MgTiN2 (space group R-3m) by HSE06 => theoretical energy gap 1.29 eV